Simulation summary

Task: estimate the mBJ result for α-NaH₂N (+4.5% strain along the [001] axis, no transverse cell relaxation) (remark: doubtful).
Answer: directionally averaged hole effective mass (harmonic mean) 4.572 mₑ